Calculated properties

bilayer of GaSe-type Ga2SSe (S-Ga-Ga-Se from the bottom) in AbbA AccA stacking, sites lettered from the bottom, anions in capitals; r²SCAN+rVV10 (remark: not checked against measurements); stacking energy relative to AbbA BaaB: 64.54 meV per unit cell; perpendicular distance between facing atomic planes of neighbouring layers: 3.892 Å; change in electrostatic potential from the bottom vacuum to the top vacuum: 450.1 mV
bilayer of GaSe-type In2SeTe (Te-In-In-Se from the bottom) on GaSe-type In2SeTe (Se-In-In-Te from the bottom) with its upper layer shifted 1/6 of the cell's long diagonal from AbbA AccA stacking, sites lettered from the bottom, anions in capitals, AbbA BaaB is at 1/3; r²SCAN+rVV10 (remark: not checked against measurements); stacking energy relative to AbbA BaaB: 57.47 meV per unit cell; perpendicular distance between facing atomic planes of neighbouring layers: 3.869 Å
bilayer of GaSe-type Ga2SSe (Se-Ga-Ga-S from the bottom) on GaSe in AbbA AccA stacking, sites lettered from the bottom, anions in capitals, strained to a common lattice; HSE06-D3(BJ) on r²SCAN+rVV10 geometries (remark: not checked against measurements; sensitive to the layer spacing, which this method didn't relax); stacking energy relative to AbbA BaaB: 98.52 meV per unit cell
bilayer of GaSe-type Ga2SSe (Se-Ga-Ga-S from the bottom) on GaS in AbbA CbbC stacking, sites lettered from the bottom, anions in capitals, strained to a common lattice; DFT-LDA (remark: not checked against measurements); stacking energy relative to AbbA BaaB: 4.74 meV per unit cell; perpendicular distance between facing atomic planes of neighbouring layers: 3.087 Å; change in electrostatic potential from the bottom vacuum to the top vacuum: -193.7 mV; in-plane rigid-layer mode frequency: 14.8 cm-1; interlayer breathing mode of rigid layers: 26.0 cm-1